Simulation summary

ordered Sn0.5Ge0.25Si0.25O2 (Cmm2) was studied in r2SCAN+D3(BJ), where its computed minimum direct energy gap equals 2.146 eV.
Within HSE06@PBE, Al2InN3 (Cmc21) (-1.5% biaxial strain in the (001) plane) is found to have a computed minimum direct energy gap of 3.437 eV.
Within B3LYP, ordered Sc0.5In0.5N (P3m1) ((0001) biaxial strain, ε = +1.5%) is found to have a computed minimum direct energy gap of 2.895 eV.
A sheet of In4TeS3 (+2% biaxial strain in its plane) was studied in HSEsol, where its computed minimum direct energy gap equals 2.516 eV.